Calculated properties

MACE-MPA-0 (machine-learned potential) predicts that intermetallic RhNi$_3$Cu$_4$ (I4/mmm, tetragonal) has a bulk modulus K of 158 GPa.
vdW-DF-cx predicts that YCoGa5 (P4/mmm) (+2.25% biaxial strain in the (001) plane, other dimensions held) has a N(E) within ~0.2 eV of E$_F$ of 0.301 states/eV per atom.
MACE-MPA-0 (machine-learned potential) gives calcium lanthanum niobium oxide (Ca$_2$LaNbO$_6$) (C2/m, monoclinic) a min. optical phonon freq. at Γ (imag. as negative) of -55.12 1/cm.
MEAM (force field) gives intermetallic Pt$_7$Ni$_5$ (Pmm2, orthorhombic) (+2% (010) biaxial strain, out-of-plane dimension fixed) an E$_{strained}$ − E$_{unstrained}$ of 16.10 meV per atom and a mean in-plane stress (negative in compression) of 9.028 GPa.